Computed values

francium scandium oxide FrScO₂ [P6₃/mmc] by GGA-PBEsol (remark: without LO-TO splitting) -> highest-frequency Γ mode without LO–TO splitting 538 cm^-1
Sc-Pt-Zn compound Sc₂Pt₃Zn [P3̄m1] by GGA-PBEsol (remark: without LO-TO splitting) -> highest-frequency Γ mode without LO–TO splitting 249 cm^-1